Simulation summary

orthorhombic (Pca2_1) Hf₀.₅Zr₀.₅O₂(001) ferroelectric capacitor with Mo(110) electrodes at zero bias, 8 cation planes thick, ordered alloy, bcc Mo strained to fit the film, abrupt single-domain model, polarization counted from cubic fluorite, with 1/2 F added for each outermost cation at its top interface, polarized away from the top interface; LDA on r2SCAN+rVV10 geometries (remark: the same calculation in HSE06 missed its lab check); electron Schottky barrier height with polarization pointing away from the interface: 1.11 eV; φ_Bn at the interface where P points from the film into the electrode: 1.23 eV; hole injection barrier at the electrode from which the polarization points away: 2.86 eV; hole injection barrier at the electrode to which the polarization points: 2.75 eV
thermal ALD of rhodium on (111)-oriented rhodium by sequential exposure to (C5H5)Rh(cod) and N₂O, doses: 10 Pa for 2 s then 100 Pa for 10 s, with 5 s purges, cod: 1,5-cyclooctadiene; a mean-field microkinetic model on r2SCAN+rVV10//rev-vdW-DF2 (worse than guessing on published processes) (remark: this model missed its lab check; the model has no sink for the precursor's carbon, so any that stays limits growth; the slab's lower magnetic state isn't used; no growth of Rh, with solid C favoured; that may be false, as this functional puts deposition too far uphill); net Rh growth per cycle at 100 °C: 0.00 atoms/nm²
nickel monosilicide (Pnma), slip along [010] on the (101) plane, between atomic planes 1.36 Å apart, axes b < a < c; DFT (r2SCAN) (remark: not checked against measurements); unstable stacking energy, atoms relaxed laterally as well as along the fault normal: 1415 mJ/m²; position of the unstable stacking fault as a fraction of the slip vector (normal and lateral relaxation): 0.46
quartz (silicon dioxide) (P3₂21), Zr–H complex (Zr_Si–Hᵢ), charge +1, atom: Si with 4 O at 1.58 to 1.70 Å, 2.3 Å from the defect; DFT (r2SCAN); ground-state q_Bader(Si): 3.22 e; Si Bader charge variation ΔQ with respect to the perfect lattice: -0.01 e
Al(CH₃)I₂/Cu(111) adsorption system; optB88-vdW//rev-vdW-DF2 (remark: the same calculation in rev-vdW-DF2 missed its lab check); adsorption energy ΔE_ads (exothermic negative): -2.20 eV; formation energy relative to Al(s), CH₄(g), HI(g) and H₂(g): -3.71 eV
O vacancy in the near-interface region of crystalline monoclinic HfO₂(001) on amorphous SiO₂, 6.0 Å into the amorphous SiO2 from interface 1, total charge 0, reaction: Si-Si + H2 → Si-H + H-Si; HISS + transition-state theory with a kT/h prefactor (remark: one path at one site in one model; an end point may not be fully relaxed; the path dips below its start; the reactants have a lower arrangement; not checked against measurements); common logarithm of the forward rate coefficient in s⁻¹, with zero-point correction, at 125 °C: -21.1; common logarithm of the forward rate coefficient in s⁻¹, with zero-point correction, at 400 °C: -7.0
amorphous 4:2:3 indium-gallium-zinc oxide, O atom (bonded to 1 In, 1 Ga and 1 Zn at 1.80 to 2.14 Å), defect-free, quenched sample 6; r2SCAN with semicore states (remark: such values missed their lab check; a learned potential made the glass); nuclear quadrupole coupling constant C_Q of ¹⁷O: 4.01 MHz
aqueous Ge-O scission with HF as the etching species (Ge(OH)F₂-OGe(OH)₃ cluster for GeO₂), 3 further explicit waters, etchant at 1 mol/L, associative path; ωB97M-V/SMD//B3LYP-D4 (remark: this method missed its lab check); Gibbs energy of activation at 25 °C taken as the largest increase from the reactants or any preceding minimum on or off the reaction path: 42.7 kJ/mol; log10 of the reaction rate per bond in 1/s from the Eyring equation at 25 °C with 1 M etchant: 5.3